Simulation summary

Within transition-state theory on rev-vdW-DF2//r2SCAN+rVV10, the reaction O-H* + Ru(dmpd)2 → O-Ru(dmpd)* + Hdmpd (Ru(dmpd)2 = bis(2,4-dimethylpentadienyl)ruthenium) at a full inhibitor layer of acetic acid (bound by AcOH + OH* → C2H3O2* + H2O; 3.4 per nm²), less one molecule per cell, on a-SiO₂ (4.1 OH/nm²) (supercell area 1.45 nm², p_gas = 10 Pa) (remark: not checked against measurements; a lower path may exist; a spectator ligand has slipped on or left its metal; an unconfirmed saddle; one patch of a glass that a learned potential made; the slab has a lower form; with estimated vibrations) is found to have a log10 of the rate constant from the adsorbed state in s⁻¹ at 250 °C of -6.5. Within transition-state theory on ωB97M-V//r2SCAN+rVV10, the reaction N-H* + HfCl4 → N-HfCl3* + HCl at a full inhibitor layer of benzotriazole (bound by benzotriazole + NH2* → C6H4N3* + NH3; 3.4 per nm²) on NH₂/NH-terminated amorphous Si₃N₄ (4.3 NH₂/nm², 4.3 NH/nm²) (supercell area 1.16 nm², p_gas = 10 Pa) (remark: not checked against measurements; from a constrained structure, not a true saddle; its edge-sharing tetrahedra may be unusually reactive; one patch of a glass that a learned potential made; the slab has a lower form; with estimated vibrations) is found to have a log10 of the rate constant from the adsorbed state in s⁻¹ at 250 °C of -5.9. Within transition-state theory on optB88-vdW//r2SCAN+rVV10, the reaction O-H* + Hf(NMe2)4 → O-Hf(NMe2)3* + HNMe2 (Hf(NMe2)4 = tetrakis(dimethylamido)hafnium) at a full inhibitor layer of bis(dimethylamino)dimethylsilane (bound by SiMe2(NMe2)2 + H* → SiC4H12N* + C2H7N; 1.7 per nm²), less one molecule per cell, on amorphous HfO2 with 6.7 OH per nm² (1.19 nm² cell, gas at 10 Pa) (remark: not checked against measurements; one patch of a glass that a learned potential made; other bonds change too; with estimated vibrations) is found to have a log10 of the rate constant from the adsorbed state in s⁻¹ at 250 °C of 10.6, a log10 kr (reverse reaction, kr in s⁻¹) at 250 °C of 12.5 and a log10 γ (γ = reaction probability per collision) at 250 °C of 0.0.